DFT results

DFT-PBEsol gives the band of the bend of SiH bonded to three Si (6 modes per cell) beside the reacting site before the step SiHCl3(g) → SiHCl2* + Cl* (at two bonded surface atoms (bare Si and bare Si)) on otherwise hydrogen-terminated Si(110) surface (1.3 nm² cell) (remark: not checked against measurements) a per-cell infrared absorption intensity for light polarized normal to the surface of 2.5 km/mol.

r2SCAN+rVV10 predicts that the band of the antisymmetric Ge-B stretch of BH2 bonded to two Ge (mixed with the motion of the slab's own bonds; one mode per cell) at the reacting site after the step B2H6(g) → BH3* + BH3(g) (at two bonded surface atoms (bare Ge and bare Ge)) on otherwise hydrogen-terminated Ge(110) surface (1.4 nm² cell) (remark: not checked against measurements; the product may have lower forms) has a per-cell infrared absorption intensity for light polarized normal to the surface of 0.7 km/mol.

DFT-PBEsol gives the band of the bend of OH bonded to Si (mixed with the Si-O stretch of OH bonded to Si; motion of the slab's own bonds; the higher in wavenumber of 2 such; 2 modes per cell) at the reacting site after the step O-SiMe3* + MoO2Cl2 → O-MoO2Cl* + SiMe3Cl (earlier: SiMe3(NMe2) binds at O-H and loses NMe2 as HNMe2) on alpha-cristobalite SiO2 (101) surface carrying 4.9 × 10¹⁴ single silanols/cm² (1.6 nm² cell) (remark: not checked against measurements; the product may have lower forms; rough, from few k-points) an IIR per cell (in-plane, x + y) of 150 km/mol.

r2SCAN+rVV10 predicts that the band of the rock of CH3 bonded to Al (2 modes per cell) at the reacting site after the step SiMe3* → SiMe2* + Me* (earlier: SiMe3(NMe2) dissociates at its bond to NMe2) on Al(111) with no preadsorbed species (1.1 nm² cell) (remark: not checked against measurements; the product may have lower forms) has a per-cell infrared absorption intensity for light polarized normal to the surface of 9.5 km/mol.

DFT-PBEsol predicts that the band of the umbrella of CH3 bonded to N (2 modes per cell) at the reacting site before the step SiMe3* → SiMe2* + Me* (earlier: SiMe3(NMe2) dissociates at its bond to NMe2) on Ru(0001) with no preadsorbed species (1.0 nm² cell) (remark: not checked against measurements) has a per-cell infrared absorption intensity for light polarized normal to the surface of 2.4 km/mol.

DFT-PBEsol gives the band of the antisymmetric Al-O stretch of OH bonded to three Al (mixed with the bend of OH bonded to Al; motion of the slab's own bonds; 9 modes per cell) on hydroxylated α-Al2O3(0001) (5.1 terminal OH/nm², 5.1 bridging OH/nm²) (1.4 nm² cell) (remark: not checked against measurements) a per-cell infrared absorption intensity for light polarized normal to the surface of 2.8 km/mol.

DFT-PBEsol gives the band of the O-H stretch of hydrogen-bonded OH bonded to Ga and In (one mode per cell) at the reacting site before the step O-H* + O-SiH2(NHtBu)* → (O)2SiH2* + tBuNH2 (earlier: SiH2(NHtBu)2 binds at O-H and loses NHtBu as tBuNH2) on InGaZnO4 (amorphous, surface OH: 6.9 nm⁻²) (1.2 nm² cell) (remark: not checked against measurements; one small patch, and a learned potential made the glass; rough, from few k-points) an IIR per cell (in-plane, x + y) of 2000 km/mol.

rev-vdW-DF2 predicts that the band of the Si-N stretch of NH2 bonded to Si (3 modes per cell) at the reacting site before the step N-H* + SiPh(OMe)3 → N-SiPh(OMe)2* + MeOH on NH2/NH-terminated β-Si3N4(0001) (6.0 NH2 nm⁻², 6.0 NH nm⁻²) (1.5 nm² cell) (remark: not checked against measurements) has a per-cell infrared absorption intensity for light polarized normal to the surface of 62 km/mol.

r2SCAN+rVV10 predicts that the band of the wag of NH2 bonded to Al (mixed with the torsion of NH2 bonded to Al; 5 modes per cell) at the reacting site before the step N-H* + HfCl4 → N-HfCl3* + HCl on (10-10) surface of AlN with one NH2 group bonded to each outermost aluminum and one hydrogen atom to each outermost nitrogen (0.9 nm² cell) (remark: not checked against measurements) has a per-cell infrared absorption intensity for light polarized normal to the surface of 0.2 km/mol.

DFT-PBEsol gives the band of the Hf-O stretch of O bonded to Hf and Mo (mixed with the skeletal bend at Mo bonded to four F and three O; symmetric Mo-F stretch of F bonded to Hf and Mo; one mode per cell) at the reacting site after the step O-MoF5* + H2O → O-MoF4(OH)* + HF (earlier: MoF6 binds at O-H and loses F as HF) on hydroxylated m-HfO2(-111) surface (OH coverage: 2.3 nm⁻² terminal, 2.3 nm⁻² bridging) (1.3 nm² cell) (remark: not checked against measurements; other bonds also changed, which the equation doesn't show; the product may have lower forms; less sure, as it couples to atoms that were held) a per-cell infrared absorption intensity for light polarized normal to the surface of 21 km/mol.

r2SCAN+rVV10 predicts that the band of the Mo-Cl stretch of Cl bonded to Mo (mixed with the skeletal bend at Mo bonded to Cl, two O and S; one mode per cell) at the reacting site after the step S-H* + MoO2Cl2 → S-MoO2Cl* + HCl on H2S/zb-ZnS(110) (one molecule per top-layer Zn, 1/3 dissociated into SH and H) (1.2 nm² cell) (remark: not checked against measurements; the product may have lower forms) has a per-cell infrared absorption intensity for light polarized normal to the surface of 1.8 km/mol.

DFT-PBEsol gives the band of the rock of CH3 bonded to Si (the 3rd highest in wavenumber of 3 such; one mode per cell) at the reacting site before the step Cl* + SiMe3* → SiMe3Cl (earlier: SiMe3Cl dissociates at its bond to Cl) on Ir(111) with no preadsorbed species (1.0 nm² cell) (remark: not checked against measurements) a per-cell infrared absorption intensity for light polarized normal to the surface of 0.0 km/mol.

r2SCAN+rVV10 predicts that the band of the symmetric W-C stretch of C bonded to O, Ru and three W (mixed with the Ru-C stretch of C bonded to O, Ru and three W; one mode per cell) at the reacting site after the step Ru(dmbd)(CO)3 → Ru(dmbd)(CO)2* + CO* (dmbd = 2,3-dimethylbutadiene) on W(110) with no preadsorbed species (1.1 nm² cell) (remark: not checked against measurements; the product may have lower forms) has a per-cell infrared absorption intensity for light polarized normal to the surface of 8.2 km/mol.

DFT-PBEsol gives the band of the bend of SiH bonded to four Mo (the lower in wavenumber of 2 such; one mode per cell) at the reacting site before the step SiH2* → SiH* + H* (earlier: SiH4 dissociates at its bond to H, then the fragment gives H to the face) on Mo(110) with no preadsorbed species (1.1 nm² cell) (remark: not checked against measurements) a per-cell infrared absorption intensity for light polarized normal to the surface of 0.0 km/mol.

r2SCAN+rVV10 predicts that the band of the Zn-O stretch of OH bonded to Zn (4 modes per cell) on hydroxylated (10-10)-oriented wurtzite ZnO surface with 3.0 × 10¹⁴ terminal OH, 3.0 × 10¹⁴ bridging OH and 3.0 × 10¹⁴ H2O per cm² (1.3 nm² cell) (remark: not checked against measurements) has a per-cell infrared absorption intensity for light polarized normal to the surface of 45 km/mol.